Computed values

Experimentally, Li2TiO3 (C2/c) has a density of 3.43 g/cm³. r2SCAN gives beta-Li2TiO3 a ρ of 3.46 g/cc, a ΔE vs. competing phases of -56 meV per atom and an E_coh per atom of 5.60 eV atom⁻¹.
HSE06 defect levels and relaxation energies in a Poisson and trap-rate device model gives threefold vacancy beside Sc and Al in HfO2, 4.4 nm on 3.58 nm of SiO2 a memory window width of 2.64 V, a log10 of the retention time in seconds of 6.27 and a log10 of the erase time in seconds of -3.31.
r2SCAN+rVV10 gives orthorhombic CoBrCl in P2221 a mean atomic volume of 25.6 A^3/atom.
DD-r2SCANH with spin-orbit coupling gives monoclinic Ge2SiO6 in C2 a bandgap difference (lowest direct − fundamental, DD-r2SCANH) of 0.09 eV.
r2SCAN+rVV10 predicts that the (001) facet of monoclinic Cs2Cu4O3 in C2/m has an ionisation energy of 2.01 eV.
r2SCAN gives CeNi4Cd in F-43m a formation energy from the elements of -0.31 eV atom⁻¹.
DD-RSH-CAM with spin-orbit coupling gives demicheleite-(Cl) (BiSCl) in Pnma a calculated difference between the lowest direct and fundamental band gaps (E_dir − Eg) in DD-RSH-CAM of 0.24 eV.
VASP (PBE) gives the (111) diamond surface with 2/3 ML F and 1/3 ML H coverage at a strain of −1.75% a grafting energy of 0.737 eV per site.
r2SCAN predicts that triclinic Pt4AgGe in P-1 has a mean atomic volume of 15.6 A^3/atom.
r2SCAN+rVV10 gives olivine-type LiInGeO4 a mean atomic volume of 11.5 A^3/atom.
r2SCAN predicts that MgBe15S16 in I-43m has a net magnetic moment μ of 0.00 μB per atom.
r2SCAN+rVV10 gives tetragonal ThSnF8 in P4bm a formation energy from the elements of -3.51 eV atom⁻¹.
DD-r2SCANH with spin-orbit coupling predicts that monoclinic PdSnF8 in C2/m has a calculated band-gap energy of 4.71 eV.
r2SCAN+rVV10 gives tetragonal Pb2LaF7 in I4/mmm a formation energy from the elements of -3.29 eV atom⁻¹.
r2SCAN+rVV10 predicts that neutral Vac_S in sulvanite-type Cu3TaS4 (in the sulfur-rich limit) has a ΔEf of 4.15 eV.
r2SCAN+rVV10 gives hexagonal TlYS2 in P63/mmc a ρ of 5.77 g/cc, a ΔE vs. competing phases of -37 meV per atom and an E_coh per atom of 4.95 eV atom⁻¹.